Simulation summary

α-cristobalite SiO2(101) with 4.9 single silanols per nm², etch step (*O)SiF3 + H2O(g) + H2O(g) → *OH + H2O(g) + SiF3(OH)(g) (H2O breaking the last Si-O back bond, with a second H2O as the proton's relay; once the site has reacted with 2 HF), 1.63 nm² cell
functional: r2SCAN+rVV10
remark: not checked against measurements
E_coads (both molecules before reaction, negative when bound): -1.57 eV
energy of reaction for infinitely separated reactants and products: 0.17 eV
reaction energy from separated reactants to adsorbed products: -1.07 eV
energy required to desorb both gaseous products: 1.24 eV

β-Si3N4(0001) surface with 6.0 NH2 and 6.0 NH groups per nm², etch step (*N)2(*NH)Si(NH2) + HCl(g) + H2O(g) → (*N)2(*NH)SiCl + H2O(g) + NH3(g) (HCl replacing NH2, with H2O as the proton's relay), periodic surface cell, 1.50 nm² in area
functional: rev-vdW-DF2//r2SCAN+rVV10
remark: not checked against measurements; a proton is already shared or passed in the adsorbed state
E_coads of both molecules before reaction (negative if bound): -1.65 eV